DFT results

Within r2SCAN+rVV10, C18H22N4O6 [P-1] is found to have a ∂E_g/∂p of -120 meV/GPa, a calculated hydrostatic deformation potential of the gap (dE_g/dlnV) of 1.64 eV, a calculated volume deformation potential of the minimum direct band gap of 1.36 eV and a bulk modulus under hydrostatic loading of 13.6 GPa.
Within r2SCAN+U+rVV10, SnCrNa2Br6 [P1] is found to have an effective mass of holes at 13° to the b-axis of 2.2 m₀ and a hole eff. mass (14° from a) of 2.8 m₀.
C14H16N2O3S [Pc] was studied in r2SCAN+SOC, where its valence-band spin splitting Δ_v equals 0.00 meV and its conduction-band spin splitting equals 0.00 meV.
Ca2Pd3AuSn4 [P-4m2] was studied in r2SCAN meta-GGA, where its zz component of the Ca electric-field-gradient tensor in its principal axis system equals 0.63 ×10²¹ V/m², its asymmetry parameter of the electric field gradient at Ca equals 0.31, its magnitude of the Ca quadrupole coupling constant equals 0.618 MHz and its max. NQR freq. (Ca) equals 0.131 MHz.